Calculated properties

We ran HSE06 on r²SCAN geometries on an O atom (bonded to 1 In and 2 Ga; 2.64 Å from the defect) at an O vacancy (charge 0; the missing O was bonded to 2 In and 1 Ga; nearest metals Ga at 1.8 Å, In at 1.8 Å, In at 2.7 Å, Ga at 2.9 Å and Zn at 3.3 Å) in a-InGaZnO<sub>4</sub> at a low density of 5.53 g/cm³ (remark: such values missed their lab check; a learned potential made the glass) and found that its ¹⁷O quadrupolar coupling constant C_Q is 5.75 MHz.